DFT results

We ran DFT (PBEsol) on Mg2AgGaSe4 in I-42m and found that its lowest ω_opt(Γ) (< 0 if imaginary) is 42.37 cm-1, its one-third of the trace of the high-frequency dielectric tensor is 6.529, its zero-frequency electronic refractive index (directional average) is 2.555 and its ne − no is -0.071.
When Ta5Fe in P4/mmm, #123 is calculated with EAM (force field), the lowest ω_opt(Γ) (< 0 if imaginary) is 66.30 cm-1.
When vacancy-ordered double perovskite Cs2ZrBr6 is calculated with DFT (r2SCAN), the lowest ω_opt(Γ) (< 0 if imaginary) is 30.12 cm-1, the one-third of the trace of the high-frequency dielectric tensor is 3.220, the zero-frequency electronic refractive index (directional average) is 1.794 and the ne − no is 0.000.
When ZnAlPTe in R3m, #160 is calculated with DFT (r2SCAN), the lowest ω_opt(Γ) (< 0 if imaginary) is 73.46 cm-1, the average κL at 300 K is 22.74 W/m-K, the basal-plane (⊥ c) lattice thermal conductivity at T = 300 K is 25.66 W/m-K, the lattice contribution to the c-axis thermal conductivity at 300 K is 16.90 W/m-K and the κl,avg (300 K, no isotope scattering) is 24.40 W/m-K.
When TaWAu8 in Cmmm, #65 is calculated with DFT (PBEsol), the lowest ω_opt(Γ) (< 0 if imaginary) is 47.33 cm-1.
When PtNi5 in P-6m2, #187 (-0.75% biaxial strain in the (0001) plane) is calculated with DFT (PBEsol), the lowest ω_opt(Γ) (< 0 if imaginary) is 52.06 cm-1.
We ran r2SCAN+D3(BJ) on AsSeCl in P3m1 (at 1 GPa) and found that its lowest ω_opt(Γ) (< 0 if imaginary) is 98.33 cm-1.
When ordered Mg0.2Zn0.8S0.2Se0.8 in R3m, #160 is calculated with PET-OMAD-S (machine-learned potential), the lowest ω_opt(Γ) (< 0 if imaginary) is 33.24 cm-1.
When NbNi2Si2 in I4/mmm, #139 (on the lattice of ZrNi2Si2) is calculated with DFT (r2SCAN), the lowest ω_opt(Γ) (< 0 if imaginary) is 99.51 cm-1.
When La2GaTe in P4/mmm, #123 is calculated with hybrid DFT (HSE06), the lowest ω_opt(Γ) (< 0 if imaginary) is 61.77 cm-1.
When AlIn2Se2S2 in C2/m, #12 is calculated with DFT (r2SCAN), the lowest ω_opt(Γ) (< 0 if imaginary) is 54.65 cm-1.
When Mn3Si in Pm-3m, #221 (on the lattice of Mn3Ge) is calculated with SevenNet-0 (machine-learned potential), the lowest ω_opt(Γ) (< 0 if imaginary) is -104.2 cm-1.
We ran DFT (PBEsol) on GeGa2O4 in Ama2, #40 (-1% biaxial strain in the (010) plane) and found that its lowest ω_opt(Γ) (< 0 if imaginary) is 31.71 cm-1, its one-third of the trace of the high-frequency dielectric tensor is 3.934 and its zero-frequency electronic refractive index (directional average) is 1.983.
We ran GFN1-xTB (tight binding) on Ti4N3 in Cmmm, #65 and found that its lowest ω_opt(Γ) (< 0 if imaginary) is 157.0 cm-1.
We ran DFT (PBEsol) on PB3O6 in C2, #5 and found that its lowest ω_opt(Γ) (< 0 if imaginary) is -58.42 cm-1, its one-third of the trace of the high-frequency dielectric tensor is 3.138 and its zero-frequency electronic refractive index (directional average) is 1.771.
We ran DFT (PBEsol) on ordered Si0.75Ge0.25O2 in Pmmm, #47 and found that its lowest ω_opt(Γ) (< 0 if imaginary) is 191.8 cm-1, its average κL at 300 K is 46.56 W/m-K and its κl,avg (300 K, no isotope scattering) is 48.21 W/m-K.